Formula & Space group & Case & Method & Remark & Result \\
\hline
Ba4HfO6 & R-3c & +1.5% uniaxial strain along [0001] & SevenNet-l3i5 (machine-learned potential) & - & total energy per atom referenced to zero strain 2.178 meV/atom; stress along the uniaxial loading direction (positive for tension) 2.440 GPa \\
HfPtS4 & P2/m & -4.5% uniaxial strain along [001], other dimensions held & MACE-MPA-0+D3(BJ) (machine-learned potential) & - & total energy per atom referenced to zero strain 14.14 meV/atom; stress along the uniaxial loading direction (positive for tension) -5.235 GPa \\
L10 AuCu & - & +0.5% isotropic strain within the (001) plane & PET-OMat-S (machine-learned potential) & doubtful: it relaxed to a cell whose proportions differ from the given one's by over 8% & total energy per atom referenced to zero strain 0.090 meV/atom; average in-plane normal stress (+ tensile, − compressive) 0.187 GPa \\
CaMgCl$_{4}$ & C2/m & +2% uniaxial deformation along [010], cell otherwise fixed & PBE+D3(BJ) & - & total energy per atom referenced to zero strain 1.677 meV/atom; stress along the uniaxial loading direction (positive for tension) 1.060 GPa \\
In$_{2}$Ga$_{5}$As$_{7}$ & P1 & -2.4% isotropic strain within the (100) plane & PBE & doubtful: it relaxed to a cell whose proportions differ from the given one's by over 8% & total energy per atom referenced to zero strain 11.38 meV/atom; average in-plane normal stress (+ tensile, − compressive) -3.002 GPa \\
anatase-type tin(IV) oxide & I4$_{1}$/amd & uniaxial strain ∥ [001]: +2% & rigid-ion Morse (force field) & - & total energy per atom referenced to zero strain 2.485 meV/atom; stress along the uniaxial loading direction (positive for tension) 2.974 GPa \\
Ga$_{2}$AlAs$_{3}$ & Imm2 & uniaxial strain ∥ [010]: -1.6% & PET-OMat-S (machine-learned potential) & - & total energy per atom referenced to zero strain 2.022 meV/atom; stress along the uniaxial loading direction (positive for tension) -1.710 GPa \\
Al$_{5}$Ga$_{3}$N$_{8}$ & P$\bar{4}$ & -3.6% (100) biaxial strain, out-of-plane dimension fixed & PBE+D4 & - & total energy per atom referenced to zero strain 40.24 meV/atom; average in-plane normal stress (+ tensile, − compressive) -17.87 GPa \\
Zr$_{2}$In$_{3}$Al$_{3}$ & P$\bar{4}$m2 & +3% uniaxial deformation along [001], cell otherwise fixed & PET-OMAD-S (machine-learned potential) & - & total energy per atom referenced to zero strain 6.241 meV/atom; stress along the uniaxial loading direction (positive for tension) 3.462 GPa \\
ScGaAl2N4 & Pm & +1.6% biaxial strain in the (001) plane & PET-MAD-S 1.6 (machine-learned potential) & - & total energy per atom referenced to zero strain 5.887 meV/atom; average in-plane normal stress (+ tensile, − compressive) 5.021 GPa \\
rock salt titanium(IV) carbide & Fm$\bar{3}$m & uniaxial strain ∥ [001]: +1% & MEAM (force field) & - & total energy per atom referenced to zero strain 1.603 meV/atom; stress along the uniaxial loading direction (positive for tension) 4.706 GPa \\
GaAlP$_{2}$ & P$\bar{4}$m2 & -2.4% isotropic strain within the (100) plane & PET-OMat-S (machine-learned potential) & - & total energy per atom referenced to zero strain 12.95 meV/atom; average in-plane normal stress (+ tensile, − compressive) -4.197 GPa \\
diantimony trisulfide (Sb$_{2}$S$_{3}$) & R$\bar{3}$m & -1.5% (0001) biaxial strain, out-of-plane dimension fixed & LDA (VWN) & doubtful: it includes the strain energy of another functional's geometry & total energy per atom referenced to zero strain -2.746 meV/atom \\
Fe$_{2}$Co$_{5}$ & I4/mmm & -0.5% isotropic strain within the (001) plane & r2SCAN & doubtful & total energy per atom referenced to zero strain 0.561 meV/atom; average in-plane normal stress (+ tensile, − compressive) -1.144 GPa \\
InSbTe$_{3}$ & - & atomically thin sheet, in-plane ε$_{xx}$ = ε$_{yy}$ = +1.6% & PBEsol & - & total energy per atom referenced to zero strain 3.032 meV/atom; mean in-plane 2D stress (positive = tensile) 1.152 N/m \\
Al$_{4}$TeSe$_{2}$S & P3m1 & -0.75% isotropic strain within the (0001) plane & PBE+D3(BJ) & - & total energy per atom referenced to zero strain 1.039 meV/atom; average in-plane normal stress (+ tensile, − compressive) -0.847 GPa \\
1T-stannic sulfide & - & -1.6% isotropic strain within the (0001) plane & PBE+D3(BJ) & - & total energy per atom referenced to zero strain 5.636 meV/atom; average in-plane normal stress (+ tensile, − compressive) -2.519 GPa \\
alumotantite (aluminum orthotantalate) & - & -1% isotropic strain within the (010) plane & PBEsol & - & total energy per atom referenced to zero strain 3.038 meV/atom; average in-plane normal stress (+ tensile, − compressive) -4.556 GPa \\
HfTiBr5Cl3 & P1 & +3% biaxial strain in the (001) plane & PET-OMAD-S+D3(BJ) (machine-learned potential) & - & total energy per atom referenced to zero strain 4.675 meV/atom; average in-plane normal stress (+ tensile, − compressive) 0.858 GPa \\
silicon(IV) oxide (SiO$_{2}$) & I$\bar{4}$m2 & -0.75% isotropic strain within the (100) plane & non-SCC DFTB (tight binding) & - & total energy per atom referenced to zero strain 0.829 meV/atom; average in-plane normal stress (+ tensile, − compressive) -0.887 GPa \\
Re$_{2}$N$_{3}$F$_{3}$ & C2 & uniaxial strain ∥ [001]: +1.5% & PET-MAD-S 1.6 (machine-learned potential) & - & total energy per atom referenced to zero strain 1.018 meV/atom; stress along the uniaxial loading direction (positive for tension) 1.686 GPa \\
MgZrRuIn & P4mm & uniaxial strain ∥ [110]: +1.5% & PET-MAD-S 1.6 (machine-learned potential) & - & total energy per atom referenced to zero strain 1.383 meV/atom; stress along the uniaxial loading direction (positive for tension) 1.660 GPa \\
matlockite-type BaFCl & - & +0.8% isotropic strain within the (001) plane & PET-OMat-S (machine-learned potential) & - & total energy per atom referenced to zero strain 0.534 meV/atom; average in-plane normal stress (+ tensile, − compressive) 0.426 GPa \\
CuAlTi2O6 & R3 & +1.2% biaxial strain in the (0001) plane & PBEsol & - & total energy per atom referenced to zero strain 3.750 meV/atom; average in-plane normal stress (+ tensile, − compressive) 5.129 GPa \\